First-principles data

Task: estimate the PBEsol+D3(BJ) result for Ba2BeN2 [I4/mmm] (-1.5% uniaxial strain along [100]) (remark: doubtful).
Answer: static dielectric constant 37.2

Q: What does DFT (r2SCAN) give for AuNbZr$_2$N [P4/mmm, tetragonal]?
A: The formation energy is -0.96 eV per atom.

Task: estimate the PET-OMAD-S (machine-learned potential) result for Sn7Si [R3m] (+0.75% biaxial strain in the (11-20) plane) (remark: without LO-TO splitting).
Answer: highest zone-center phonon frequency 305 cm⁻¹

Task: estimate the PET-OMat-S (machine-learned potential) result for W$_2$Nb [Cmme, orthorhombic].
Answer: volume 16.8 Å³ per atom

Task: estimate the hybrid DFT (HSE06) result for Al$_2$NP [P3m1, trigonal] ((0001)-plane biaxial strain: -0.5%).
Answer: calculated band gap 0.60 eV

Q: What does DFT (r2SCAN) give for AuRb$_2$F [Cmcm, orthorhombic]?
A: The mean electron effective mass is 0.53 electron masses.

Q: What does DFT (PBEsol) give for ordered Cd$_{0.5}$Zn$_{0.5}$Se$_{0.75}$Te$_{0.25}$ [Pm, monoclinic] (+6.75% shear, axes [001] and [010])?
A: The energy relative to the unstrained cell is 6.969 meV/atom and the shear stress is 1.244 GPa.

Q: What does DFT (PBEsol) give for CdN$_6$ [C2, monoclinic] (pressurized to 10 GPa)?
A: The lowest optical phonon at the zone centre (negative if imaginary) is 36.09 cm⁻¹, the mean electronic relative permittivity is 4.778 and the long-wavelength refractive index (mean over directions) is 2.186.